DFT-PBEsol gives the polar Pca2₁ phase of Hf0.5Zr0.5O2 with 6.25 cat.% Gd and compensating vacancies on 1.56% of O sites (εxx = εyy = 0% referred to the polar phase's (111) plane, this phase's own lowest-energy orientation, one SQS realization, Hf15Zr15Gd2O63) (remark: not checked against measurements) an energy relative to the polar Pca21 film of 0.0 meV per formula unit.
DFT-r2SCAN gives Zr_Ge in diamond-cubic Ge (No. 227) a Bader charge of the Zr atom (defect charge 0) of 1.48 e.
DFT-r2SCAN gives an O atom (bonded to 1 Ga and 2 Zn; 3.94 Å from the defect) at interstitial H (charge +1; as a hydroxyl; nearest metals Zn at 2.3 Å, Ga at 2.4 Å, Ga at 2.7 Å, Zn at 2.8 Å and Zn at 3.2 Å) in amorphous In-Ga-Zn oxide (In:Ga:Zn = 1:1:4) (remark: not checked against measurements; a learned potential made the glass; includes a lasting rearrangement of the glass; without the cell's charged background, about 0.2 eV higher per unit of positive charge; with the core hole its sign may differ) an initial-state O 1s binding-energy shift (relative to its element's mean in the defect-free film) of -0.31 eV and an initial-state O 1s binding-energy shift (relative to the same atom without the defect) of -0.01 eV.
rev-vdW-DF2//r2SCAN+rVV10 gives the etch reaction AlF3(s) + 2 Hhfac(g) → AlF(hfac)2(g) + 2 HF(g) of periodic bulk crystal of AlF3 (R-3c) (remark: only r2SCAN+rVV10 has a lab check's verdict) an overall reaction energy per atom removed of 2.00 eV.
DFT-r2SCAN predicts that O vacancy with added S near the amorphous Al2O3/amorphous In3GaZn2O8 interface (0.4 Å deep in a-In3GaZn2O8, measured from interface 1) (remark: one site in one model; a lower structure may be missing; the passivant doesn't stay bonded at the defect; includes a wider rearrangement of the stack; an unsure charge correction; not checked against measurements) has a binding energy (positive if bound) relative to a free S atom (Fermi level at the VBM of amorphous In3GaZn2O8) of 3.83 eV and a binding energy (positive if bound) relative to a free S atom (Fermi level at mid-gap of amorphous In3GaZn2O8) of 2.65 eV.
RPBE predicts that the C54 TiSi2 (011) twin boundary with Cl substituting for Si (0.88 solute atoms nm⁻², cell setting with a shortest and c longest) (remark: not checked against measurements) has a segregation energy from the same sort of site in bulk TiSi2 (negative if bound) (most stable site) of -0.10 eV.
ωB97M(2) with measured sublimation enthalpies gives the reaction IrCp(CO)2(g) + 1/2 H2(g) → Ir(s) + CpH(g) + 2 CO(g) (remark: the same calculation in ωB97M-V missed its lab check) a reaction enthalpy at 298 K of 1.57 eV.
optB88-vdW//rev-vdW-DF2 predicts that the reaction WH2Cp2* → WHCp2* + H* on W(110) (remark: this method puts whole depositions too far uphill) has a reaction energy (each species adsorbed separately) of -0.10 eV.
transition-state theory on r2SCAN+rVV10 gives the reaction [C2H5S]* + HfCl4 → Cl* + [C2H5S]HfCl3 at a full inhibitor layer of ethanethiol (bound by EtSH → C2H5S* + ½ H2; 6.3 per nm²), less one molecule per cell, on clean ruthenium (0001) surface (1.57 nm² surface unit cell, gas-phase pressure of 10 Pa) (remark: not checked against measurements; no saddle was found; the products lie above the transition state; with estimated vibrations) a log10 of the net rate per site in s⁻¹, ignoring competing reactions (150 °C) of -10.1, a log10 of the net rate per site in s⁻¹, ignoring competing reactions (250 °C) of -7.0 and a log10 of the net rate per site in s⁻¹, ignoring competing reactions (350 °C) of -5.0.
harmonic transition-state theory on rev-vdW-DF2 gives cyclo[CCH2CH2CHCHCH2CHCH]_ads → cyclo[CCCH2CH2CHCHCH2CH]_ads + H_ads at the rhodium (211) surface (remark: this method missed its lab check on barriers) a log10 of the forward rate constant in s⁻¹ (200 °C) of 8.4, a log10 of the forward rate constant in s⁻¹ (300 °C) of 9.3, a log10 of the forward rate constant in s⁻¹ (400 °C) of 9.9 and a log10 of the backward rate constant in s⁻¹ (300 °C, per site at unit coverages) of 6.5.
rev-vdW-DF2 predicts that Ni(CH2CHCH2) adsorbed on the Si-terminated NiSi2(111) surface has a shortest bond from adsorbate Ni to surface Si of 2.28 Å, a shortest bond from adsorbate Ni to surface Ni of 2.59 Å, a shortest bond from adsorbate C to surface Si of 1.93 Å, a longest C-H bond length within the adsorbate of 1.10 Å, a longest Ni-C bond length within the adsorbate of 2.13 Å and a longest C-C bond length within the adsorbate of 1.50 Å.
DFT (LDA) predicts that monoclinic (P21/c) HfO2 with Al on 12.5% of the cation sites and F on 6.25% of the anion sites (stress-free, one quasi-random Hf28Al4O60F4 cell) (remark: not checked against measurements) has a shortest edge of the pseudocubic cell of 5.016 Å, a middle edge of the pseudocubic cell of 5.065 Å and a longest edge of the pseudocubic cell of 5.248 Å.